Ga6Te2Se3S, 2D sheet / DFT-PBE / mixing enthalpy ΔH_mix with respect to Ga3TeSe2 and Ga3TeS2 in the same 2D structure 0.784 meV/atom
Ga6Te2SeS3, 2D sheet / DFT-PBE / mixing enthalpy ΔH_mix with respect to Ga3TeSe2 and Ga3TeS2 in the same 2D structure 0.757 meV/atom